First-principles data

Q: What does HSE06 give for a (10-10)-oriented surface of NaClF<sub>2</sub> in #166 (6.5 Å slab)?
A: The electron affinity χ is 4.2 eV.

Q: What does optB88-vdW give for the (100) surface of Ge5Si in P21/m (13.8 Å film, hydrogen-capped)?
A: The electron affinity χ is 3.4 eV.

Q: What does r2SCAN give for a (100)-oriented surface of YSc<sub>2</sub>N<sub>3</sub> in #129 (4.9 Å slab)?
A: The electron affinity χ is 3.1 eV.

Task: estimate the SCAN+rVV10 result for a (010)-oriented surface of GaO in #71 (6.0 Å slab).
Answer: electron affinity χ 3.2 eV

Task: estimate the LDA result for a (001) film of MgAs2 (about 8 Å thick, with P for the outermost As).
Answer: electron affinity χ 3.9 eV

Task: estimate the PBEsol result for the (010) surface of Pb4SnSTe4 in Cm (4.6 Å film).
Answer: electron affinity χ 3.6 eV

Task: estimate the HSE06+D3 result for a 2D sheet of GeRhTe<sub>3</sub> in #148 (3L).
Answer: electron affinity χ 4.3 eV

Task: estimate the MS0 result for the (010) surface of InGa4AlSb6 in Cm (19.6 Å film).
Answer: electron affinity χ 3.8 eV

Task: estimate the r2SCAN result for the neutral v<sub>Se</sub> defect (site 3 of 6) in a sheet of In<sub>4</sub>Se<sub>3</sub>S (32 atoms/cell) (remark: doubtful).
Answer: electron affinity χ 4.9 eV

Task: estimate the r2SCAN result for the (010) surface of SrCuCo2F8 in Cmmm (7.2 Å film).
Answer: electron affinity χ 5.6 eV

Task: estimate the r2SCAN+D3(BJ) result for a 2D sheet of AlPSe<sub>3</sub> in #146 (2L) (remark: doubtful).
Answer: electron affinity χ 3.8 eV

Q: What does AM05 give for the (010) surface of LuHOSe in P21/m (5.8 Å film)?
A: The electron affinity χ is 2.2 eV.

Q: What does r2SCAN give for a (11-20)-oriented surface of RbNbCl<sub>6</sub> in #166 (4.8 Å slab)?
A: The electron affinity χ is 5.1 eV.

Q: What does TASK give for a sheet of UO2Br in Cmcm (2 layers)?
A: The electron affinity χ is 6.0 eV.

Q: What does HISS give for a (110)-oriented surface of Cd<sub>2</sub>Mn<sub>3</sub>O<sub>8</sub> in #12 (10.0 Å slab) (remark: not the ground state)?
A: The electron affinity χ is 4.3 eV.

Task: estimate the SG4 result for a (11-20)-oriented surface of RaGaAs in #156 (13.1 Å slab).
Answer: electron affinity χ 2.7 eV